Calculated properties

When AuBiO2 (C2/m) is calculated with LDA, the theoretical band gap is 0.78 eV.